CuTa2O6 (space group Cmmm) by PBEsol+DMFT => calculated Eg 2.41 eV [experiment: CuTa2O6 (phase not stated): band gap = 2.4 eV (approximate)]
TiNi₃Si₂ (space group C2/m) by r2SCAN => crystallographic density Dx 6.299 g cm⁻³, avg. NN distance rNN 2.283 Å, cell parameter a 14.89 Å, unit cell dimension b 3.591 Å, unit-cell edge length c 8.765 Å, angle between the a and c axes of the conventional cell 109.0 degrees